DFT results

DFT (r2SCAN) predicts that CaYNi2 [Amm2] has a mean atoms-in-molecules (AIM) charge on Ca of 1.28 e, a mean atoms-in-molecules (AIM) charge on Y of 1.48 e and a mean atoms-in-molecules (AIM) charge on Ni of -1.38 e.

r2SCAN+rVV10 predicts that monoclinic K6AtCl5 [C2/m, No. 12] has a mean atoms-in-molecules (AIM) charge on K of 0.84 e, a mean atoms-in-molecules (AIM) charge on At of -0.76 e and a mean atoms-in-molecules (AIM) charge on Cl of -0.86 e.

DFT (r2SCAN) gives orthorhombic Ir2B [Fdd2, No. 43] a mean atoms-in-molecules (AIM) charge on Ir of -0.14 e and a mean atoms-in-molecules (AIM) charge on B of 0.28 e.

DFT (r2SCAN) gives Ti2Pt3Al [Cmmm] a mean atoms-in-molecules (AIM) charge on Ti of 1.44 e, a mean atoms-in-molecules (AIM) charge on Pt of -1.63 e and a mean atoms-in-molecules (AIM) charge on Al of 2.01 e.

DFT (r2SCAN) predicts that GdCuGa3 [I4mm] has a mean atoms-in-molecules (AIM) charge on Gd of 1.54 e, a mean atoms-in-molecules (AIM) charge on Cu of -0.63 e and a mean atoms-in-molecules (AIM) charge on Ga of -0.30 e.

DFT (r2SCAN) predicts that Cs3Re2OF10 [I4/mmm] has a mean atoms-in-molecules (AIM) charge on Cs of 0.95 e, a mean atoms-in-molecules (AIM) charge on Re of 2.65 e, a mean atoms-in-molecules (AIM) charge on O of -0.99 e and a mean atoms-in-molecules (AIM) charge on F of -0.72 e.

DFT (r2SCAN) gives tetragonal Pt3Co [P4/mmm, No. 123] a mean atoms-in-molecules (AIM) charge on Co of 0.64 e and a mean atoms-in-molecules (AIM) charge on Pt of -0.21 e.

DFT (r2SCAN) predicts that rhombohedral PtRh3Ni3 [R-3, No. 148] has a mean atoms-in-molecules (AIM) charge on Ni of 0.22 e, a mean atoms-in-molecules (AIM) charge on Rh of -0.06 e and a mean atoms-in-molecules (AIM) charge on Pt of -0.48 e.

DFT (r2SCAN) gives tetragonal Zn2Ag4Ca [I4/mmm, No. 139] a mean atoms-in-molecules (AIM) charge on Ca of 1.41 e, a mean atoms-in-molecules (AIM) charge on Ag of -0.44 e and a mean atoms-in-molecules (AIM) charge on Zn of 0.16 e.

DFT (r2SCAN) predicts that Co2MnSi [P4/mmm] has a mean atoms-in-molecules (AIM) charge on Co of -0.39 e, a mean atoms-in-molecules (AIM) charge on Mn of 0.59 e and a mean atoms-in-molecules (AIM) charge on Si of 0.20 e.

DFT (r2SCAN) gives tetragonal Mo2NbTi [P4/mmm, No. 123] a mean atoms-in-molecules (AIM) charge on Ti of 1.14 e, a mean atoms-in-molecules (AIM) charge on Nb of 0.46 e and a mean atoms-in-molecules (AIM) charge on Mo of -0.80 e.

r2SCAN+rVV10 gives monoclinic SnMg2I6 [C2/m, No. 12] a mean atoms-in-molecules (AIM) charge on Mg of 1.68 e, a mean atoms-in-molecules (AIM) charge on Sn of 0.96 e and a mean atoms-in-molecules (AIM) charge on I of -0.72 e.

r2SCAN+rVV10 predicts that monoclinic PtFrP [P21/c, No. 14] has a mean atoms-in-molecules (AIM) charge on Fr of 0.75 e, a mean atoms-in-molecules (AIM) charge on Pt of -0.52 e and a mean atoms-in-molecules (AIM) charge on P of -0.22 e.

DFT (r2SCAN) predicts that cubic TlPdZrLi [F-43m, No. 216] has a mean atoms-in-molecules (AIM) charge on Li of 0.84 e, a mean atoms-in-molecules (AIM) charge on Zr of 1.42 e, a mean atoms-in-molecules (AIM) charge on Pd of -1.40 e and a mean atoms-in-molecules (AIM) charge on Tl of -0.86 e.

DFT (r2SCAN) gives monoclinic Ni2Y3La [C2/m, No. 12] a mean atoms-in-molecules (AIM) charge on La of 0.75 e, a mean atoms-in-molecules (AIM) charge on Y of 0.80 e and a mean atoms-in-molecules (AIM) charge on Ni of -1.58 e.

DFT (r2SCAN) gives rhombohedral GaRhNi2Sc4 [R-3m, No. 166] a mean atoms-in-molecules (AIM) charge on Sc of 1.51 e, a mean atoms-in-molecules (AIM) charge on Ni of -1.32 e, a mean atoms-in-molecules (AIM) charge on Rh of -1.99 e and a mean atoms-in-molecules (AIM) charge on Ga of -1.41 e.

DFT (r2SCAN) predicts that orthorhombic BiYO3 [Pnma, No. 62] has a mean atoms-in-molecules (AIM) charge on Y of 2.24 e, a mean atoms-in-molecules (AIM) charge on Bi of 1.83 e and a mean atoms-in-molecules (AIM) charge on O of -1.36 e.

DFT (r2SCAN) gives tetragonal Sn3VHf4 [I4/mcm, No. 140] a mean atoms-in-molecules (AIM) charge on Hf of 1.00 e, a mean atoms-in-molecules (AIM) charge on V of 0.57 e and a mean atoms-in-molecules (AIM) charge on Sn of -1.52 e.

DFT (r2SCAN) predicts that rhombohedral Zn2PdBa [R-3m, No. 166] has a mean atoms-in-molecules (AIM) charge on Ba of 1.20 e, a mean atoms-in-molecules (AIM) charge on Pd of -1.00 e and a mean atoms-in-molecules (AIM) charge on Zn of -0.10 e.

DFT (r2SCAN) gives orthorhombic Zn2NiMgLa [Imm2, No. 44] a mean atoms-in-molecules (AIM) charge on La of 1.37 e, a mean atoms-in-molecules (AIM) charge on Mg of 1.46 e, a mean atoms-in-molecules (AIM) charge on Ni of -1.23 e and a mean atoms-in-molecules (AIM) charge on Zn of -0.80 e.

DFT (r2SCAN) predicts that tetragonal PdCo2Zr5 [I4/mcm, No. 140] has a mean atoms-in-molecules (AIM) charge on Zr of 1.17 e, a mean atoms-in-molecules (AIM) charge on Co of -1.88 e and a mean atoms-in-molecules (AIM) charge on Pd of -2.06 e.

DFT (r2SCAN) predicts that hexagonal RhRu3 [P-6m2, No. 187] has a mean atoms-in-molecules (AIM) charge on Ru of 0.04 e and a mean atoms-in-molecules (AIM) charge on Rh of -0.13 e.

DFT (r2SCAN) predicts that monoclinic BiFeSc4 [C2/c, No. 15] has a mean atoms-in-molecules (AIM) charge on Sc of 1.16 e, a mean atoms-in-molecules (AIM) charge on Fe of -2.57 e and a mean atoms-in-molecules (AIM) charge on Bi of -2.09 e.

DFT (r2SCAN) gives orthorhombic RhLaH4 [Immm, No. 71] a mean atoms-in-molecules (AIM) charge on La of 1.89 e, a mean atoms-in-molecules (AIM) charge on Rh of -0.30 e and a mean atoms-in-molecules (AIM) charge on H of -0.40 e.

DFT (r2SCAN) gives L11 PdAg [R-3m] a mean atoms-in-molecules (AIM) charge on Pd of -0.13 e and a mean atoms-in-molecules (AIM) charge on Ag of 0.13 e.

r2SCAN+rVV10 gives tetragonal Ta2Se8I [I422, No. 97] a mean atoms-in-molecules (AIM) charge on Ta of 1.73 e, a mean atoms-in-molecules (AIM) charge on Se of -0.39 e and a mean atoms-in-molecules (AIM) charge on I of -0.34 e.

DFT (r2SCAN) predicts that tetragonal V4Y3SrO16 [P-4m2, No. 115] has a mean atoms-in-molecules (AIM) charge on Sr of 1.65 e, a mean atoms-in-molecules (AIM) charge on Y of 2.32 e, a mean atoms-in-molecules (AIM) charge on V of 2.26 e and a mean atoms-in-molecules (AIM) charge on O of -1.10 e.

DFT (r2SCAN) predicts that tetragonal Ga4ZnCo5 [P4/mmm, No. 123] has a mean atoms-in-molecules (AIM) charge on Co of -0.29 e, a mean atoms-in-molecules (AIM) charge on Zn of 0.18 e and a mean atoms-in-molecules (AIM) charge on Ga of 0.31 e.

DFT (r2SCAN) predicts that trigonal OsAlBaO6 [P312, No. 149] has a mean atoms-in-molecules (AIM) charge on Ba of 1.72 e, a mean atoms-in-molecules (AIM) charge on Al of 2.59 e, a mean atoms-in-molecules (AIM) charge on Os of 2.76 e and a mean atoms-in-molecules (AIM) charge on O of -1.18 e.

DFT (r2SCAN) gives tetragonal Sn4AlPd3Sr2 [P-4m2, No. 115] a mean atoms-in-molecules (AIM) charge on Sr of 1.41 e, a mean atoms-in-molecules (AIM) charge on Pd of -0.94 e, a mean atoms-in-molecules (AIM) charge on Al of 1.09 e and a mean atoms-in-molecules (AIM) charge on Sn of -0.27 e.

DFT (r2SCAN) gives tetragonal Ga2AuPdMg2Li2 [P-4m2, No. 115] a mean atoms-in-molecules (AIM) charge on Li of 0.85 e, a mean atoms-in-molecules (AIM) charge on Mg of 1.55 e, a mean atoms-in-molecules (AIM) charge on Pd of -1.93 e, a mean atoms-in-molecules (AIM) charge on Au of -2.11 e and a mean atoms-in-molecules (AIM) charge on Ga of -0.38 e.

DFT (r2SCAN) gives orthorhombic MgSO4 [Pmn21, No. 31] a mean atoms-in-molecules (AIM) charge on Mg of 1.80 e, a mean atoms-in-molecules (AIM) charge on S of 4.11 e and a mean atoms-in-molecules (AIM) charge on O of -1.48 e.